First-principles data

Calculations on CCl3F3Ge (space group C2/m) (on the lattice of CCl3F3Si) with r²SCAN+D3(BJ) (remark: doubtful) yield an effective mass of electrons of 2.17 m_e.
With r²SCAN, we obtain for Cd3STe2 (space group No. 44) (-2% isotropic strain within the (001) plane) an effective mass of electrons of 0.10 m_e.
Calculations on In2SrO4 (space group No. 40) (-0.75% isotropic strain within the (001) plane) with r²SCAN-L yield an effective mass of electrons of 0.32 m_e.
Calculations on scheelite-type YVO4 (space group I41/a) (-4.5% uniaxial strain along [001]) with HSE06 (remark: doubtful) yield an effective mass of electrons of 3.10 m_e.
With rev-vdW-DF2, we obtain for SeF6 (space group No. 229) (under 6 GPa pressure) an effective mass of electrons of 0.67 m_e.
In experiments on Si (phase not stated), the electron mass is 0.19 m_e (smallest effective mass). With r²SCAN, we obtain for 2H-Si an effective mass of electrons of 0.27 m_e.
Calculations on V2LiNaS4 (space group No. 164) with HSE06 yield an effective mass of electrons of 0.57 m_e.
Calculations on AlZn2NO2 (space group No. 36) with PBEsol yield an effective mass of electrons of 0.25 m_e.
With WC, we obtain for cubic CaSiO3 perovskite (space group Pm-3m) (-4.5% uniaxial strain along [001]) an effective mass of electrons of 0.40 m_e.
With LDA, we obtain for Ge2PbCl7F (space group No. 8) (cell parameters taken from Ge2SnCl7F) an effective mass of electrons of 0.87 m_e.
With PBEsol, we obtain for InGa6P3As4 (space group R3m) an effective mass of electrons of 0.05 m_e.
With PBEsol, we obtain for MgSiO3 (space group No. 14) (+1% isotropic strain within the (100) plane) an effective mass of electrons of 0.42 m_e.